Simulation summary

formula	system	theory	remark	average bond length for the stretching mode [angstrom]
α-cristobalite SiO₂(101) with a single-silanol density of 4.9 nm⁻²	band of the antisymmetric Hf-O stretch of O bonded to C and Hf (one mode per cell) at the reacting site after the step O-H* + Hf(OEt)4 → O-Hf(OEt)3* + EtOH, 1.6 nm² surface cell	rev-vdW-DF2	the product may have lower forms	1.929